At the DFT (PBEsol) level, the Ir2ErLa (102) surface (space group P4/mmm) shows a surface energy σ of 1.28 J m⁻².
According to DFT (r2SCAN), the (010) surface of Ca3MgHf3ZrO12 (space group P1) has a surface energy σ of 1.44 J m⁻².